DFT-r2SCAN run on CsLuCl2Br2 (R3m), at 1 GPa (remark: doubtful) finished: mean electron mass = 1.66 m_e
DFT-PBEsol run on ordered Ga0.2Al0.8As (I-4m2), uniaxial strain ε = -1% along [110] finished: mean electron mass = 0.32 m_e